We ran DFT (PBE) on the Au-Cu-Sn compound AuCuSn$_{2}$ [P-6m2] (uniaxial strain ε = -2% along [1-100]) and found that its DOS within ~0.2 eV of E$_{F}$ is 0.344 states/eV per atom.